{"formula": "TaRh", "sg": "Pmma", "case": "(100) surface, 6.8 Å film", "xc": "PBEsol", "work function [eV]": 4.75}
{"formula": "Ge3Te4", "sg": "C2/m, monoclinic", "case": "(001)-oriented surface, 12.4-Å-thick slab", "xc": "HSE06", "work function [eV]": 5.02}
{"formula": "Ru2CuO6", "sg": "P42/mnm, tetragonal", "case": "(100)-oriented surface, 6.7-Å-thick slab", "xc": "BEEF-vdW", "work function [eV]": 6.50}
{"formula": "VPd2NiGe2", "sg": "P21/m", "case": "(100) surface, 12.4 Å film", "xc": "PBEsol", "work function [eV]": 4.67}
{"formula": "Sc6RhAs2", "sg": "P-62m, hexagonal", "case": "(10-10)-oriented surface, 12.7-Å-thick slab", "xc": "PBEsol", "work function [eV]": 3.03}
{"formula": "Nb4GeC2Sb", "sg": "P-6m2", "case": "(11-20) surface, 8.2 Å film", "xc": "r2SCAN", "work function [eV]": 4.01}
{"formula": "LaCoSb2", "sg": "P4/nmm, tetragonal", "case": "(101)-oriented surface, 11.9-Å-thick slab", "xc": "PBEsol", "work function [eV]": 4.21}
{"formula": "Hf2Ni2Zn3", "sg": "C2/m, monoclinic", "case": "(100)-oriented surface, 8.2-Å-thick slab", "xc": "LDA", "work function [eV]": 3.70}
{"formula": "Ta5Rh4Pt", "sg": "P4/mmm, tetragonal", "case": "(110)-oriented surface, 4.0-Å-thick slab", "xc": "PBEsol", "work function [eV]": 4.25}
{"formula": "Pt4Ni", "sg": "I4/m, tetragonal", "case": "(110)-oriented surface, 8.6-Å-thick slab", "xc": "PBEsol", "work function [eV]": 5.48}
{"formula": "IrRh", "sg": "Pmmn", "case": "(110) surface, 11.0 Å film", "xc": "MS0", "work function [eV]": 5.43}
{"formula": "BaPd8P2", "sg": "C2/m, monoclinic", "case": "(001)-oriented surface, 15.0-Å-thick slab", "xc": "r2SCAN", "work function [eV]": 4.72}